Computed values

[DD-PBE0 on HSE06 geometries] monoclinic InGaZnO4 (indium gallium zinc oxide) [#10], Ga_Zn–V_Zn center, Ga and Zn ordered in rows, charge 0, spin 1/2, about Cs symmetry, nucleus: Ga with 5 O at 1.88 to 2.05 Å, part of the defect, 4.85 Å from the atom with the most spin (remark: this charge is never the stable one): e²qQ/h for ⁶⁹Ga = -9.80 MHz, spin-up minus spin-down electron count in the atom's Voronoi cell = 0.000 electrons
[DFT-r2SCAN] additional O atom in a-Mo2C, one structural model, bottleneck (highest saddle) of the easiest percolating pathway, distances to Mo: 1.94, 1.94, 2.01 Å (remark: a learned potential made the glass): O net atomic charge (Bader partitioning) = -1.14 e, estimated partial volume per O atom = 5.7 Å^3, max. host atom displacement (C moves most) = 0.54 angstrom